Cs₃NaSe₈U₃ in R3̄m, #166 by r2SCAN+rVV10 shifted to the HSE06 gap -> calculated absorption threshold measured from the band-gap energy 0.09 eV, photon energy at which the direct absorption coefficient reaches 10 μm⁻¹ 2.39 eV, α at 589 nm (direct transitions only) 0.00 per μm, theoretical maximum power conversion efficiency of a 0.5 μm thick solar cell from direct absorption 15.1 %